Simulation summary

HISS gives V$_2$CuGa(010) (space group P2$_1$/m, No. 11) (7.8 Å film) a vacuum work function of 3.90 eV.

r2SCAN gives TaAs(10-10) (space group P6$_3$/mmc, No. 194) (17.3 Å film) a vacuum work function of 4.43 eV.

r²SCAN+SOC predicts that V$_2$WRh(110) (space group P4/mmm, No. 123) (8.6 Å film) has a vacuum work function of 4.71 eV.

HSE06 gives SrAg$_2$InGa(010) (space group Imm2, No. 44) (6.7 Å film) a vacuum work function of 3.74 eV.

HSE06 predicts that Zr$_2$TiN(010) (space group Immm, No. 71) (8.1 Å film) has a vacuum work function of 3.20 eV.

PBEsol gives RhPt$_5$Pd$_4$(110) (space group P4/mmm, No. 123) (3.9 Å film) a vacuum work function of 5.57 eV.

PBEsol gives MnFeAl(110) (space group I4mm, No. 107) (9.4 Å film) (remark: doubtful) a vacuum work function of 4.81 eV.

HSE06 gives a (10-10)-cut slab of La$_3$Pd$_6$Zn$_2$Al (about 10 Å thick (on the ordered crystal's own axes), with Y for the outermost La) (remark: doubtful: the cells may differ in a second way, such as a distortion that only some of them made, so their differences needn't come from the stated change) a vacuum work function of 3.99 eV.

r2SCAN predicts that Au$_3$Ag$_2$(110) (space group I4/mmm, No. 139) (8.1 Å film) has a vacuum work function of 4.65 eV.

PBEsol gives LaRu$_2$Si$_2$N(100) (space group I4/mmm, No. 139) (4.1 Å film) a vacuum work function of 4.30 eV.

EV93 predicts that La$_2$Cu$_2$Ga(100) (space group Immm, No. 71) (4.3 Å film) has a vacuum work function of 2.44 eV.

r²SCAN+rVV10 gives the (110) surface of MgScHfFe (space group P4mm) (4.3 Å film) a vacuum work function of 3.71 eV.

r²SCAN+rVV10 predicts that Ba$_2$CuO$_3$(100) (space group Immm, No. 71) (7.5 Å film) has a vacuum work function of 2.10 eV.

HSE06 predicts that the (10-10) surface of Ti6Al2O (space group P-3m1) (9.9 Å film) has a vacuum work function of 4.04 eV.

r2SCAN predicts that NbRuCu(110) (space group I4mm, No. 107) (9.1 Å film) has a vacuum work function of 4.62 eV.

HSE06 predicts that the (010) surface of Ti2Ta2Zn (space group Fmmm) (6.5 Å film) has a vacuum work function of 4.50 eV.

LDA predicts that tetragonal MoGe$_2$(100) (9.9 Å film) has a vacuum work function of 4.87 eV.

r2SCAN predicts that the (10-10) surface of Fe4Co (space group P-3m1) (4.2 Å film) (remark: doubtful) has a vacuum work function of 4.20 eV.

r2SCAN predicts that the (10-10) surface of Hf6GaSb2 (space group P-62m) (19.4 Å film) has a vacuum work function of 3.86 eV.

PBEsol gives BaIrGa$_2$(10-10) (space group P6$_3$/mmc, No. 194) (11.1 Å film) a vacuum work function of 3.20 eV.

HSE06 gives the (110) surface of Hf2MoPd (space group Fm-3m) (6.9 Å film) a vacuum work function of 4.25 eV.

PBEsol predicts that the (100) surface of Mg5La2Sc (space group I4/mmm) (5.0 Å film) (remark: doubtful: the cells may differ in a second way, such as a distortion that only some of them made, so their differences needn't come from the stated change) has a vacuum work function of 3.45 eV.

HSE06 predicts that Mg$_2$Rh$_2$Al(100) (space group P4/mbm, No. 127) (6.3 Å film) has a vacuum work function of 3.69 eV.

r²SCAN+SOC gives BaAg$_2$Bi$_2$(100) (space group P4/nmm, No. 129) (9.9 Å film) a vacuum work function of 3.70 eV.

HSE06 gives the (110) surface of La4YSe5 (space group I4/mmm) (8.9 Å film) a vacuum work function of 2.20 eV.

r2SCAN gives CaMgYZn(110) (space group P4mm, No. 99) (12.6 Å film) a vacuum work function of 3.15 eV.

r2SCAN gives PtAuAg$_2$(11-20) (space group R-3m, No. 166) (7.0 Å film) a vacuum work function of 4.52 eV.

PBEsol predicts that the (11-20) surface of AuCuSnBi (space group P3m1) (8.7 Å film) has a vacuum work function of 4.44 eV.

r2SCAN predicts that CrRh$_2$(10-10) (space group P6$_3$/mmc, No. 194) (6.9 Å film) (remark: doubtful) has a vacuum work function of 4.54 eV.

PBEsol predicts that V$_4$Rh(010) (space group C2/m, No. 12) (6.2 Å film) has a vacuum work function of 4.71 eV.

r2SCAN predicts that Ni$_2$CuSn$_4$(10-11) (space group R-3m, No. 166) (10.7 Å film) has a vacuum work function of 4.47 eV.

r²SCAN+rVV10 predicts that Pb$_3$Sn$_2$SSe$_4$(100) (space group I4/mmm, No. 139) (6.4 Å film) (remark: doubtful) has a vacuum work function of 4.05 eV.